Calculated properties

We ran DFT-r2SCAN on Cu5Au2 [C2/m] and found that its average Bader volume of Cu is 11.4 Å3 and its average Bader volume of Au is 18.1 Å3.

We ran r2SCAN+rVV10 on trigonal TlCaAcCl6 [P-31c] and found that its EFG tensor eigenvalue Vzz for Ac is 13.2 ×10²¹ V/m², its electric field gradient asymmetry η at the actinium nucleus is 0.00, its EFG tensor eigenvalue Vzz for Cl is -3.03 ×10²¹ V/m², its electric field gradient asymmetry η at the chlorine nucleus is 0.18, its magnitude of the Cl quadrupole coupling constant is 5.98 MHz and its highest ν_NQR(Cl) is 3.01 MHz.

When triclinic PbWO3(SeO3) [P-1] is calculated with DFT-r2SCAN, the electron density-of-states effective mass is 3.3 m_e, the effective conduction band density of states (300 K) is 1.5e+20 cm^-3, the energy offset of the second conduction band from the first is 0.00 eV, the effective hole mass is 2.4 m_e, the hole density-of-states effective mass is 3.1 m_e and the valence band effective density of states Nv at 300 K is 1.3e+20 cm^-3.

When tetragonal C4H12AuN [P4/nmm] is calculated with r2SCAN+rVV10, the n(N 2p) per atom summed over filled states is 2.3, the normalized first moment of the occupied N 2p projected density of states about the VBM is -7.30 eV, the n(H 1s) per atom summed over filled states is 0.7, the normalized first moment of the occupied H 1s projected density of states about the VBM is -6.50 eV, the n(Au 5d) per atom summed over filled states is 9.9 and the normalized first moment of the occupied Au 5d projected density of states about the VBM is -1.15 eV.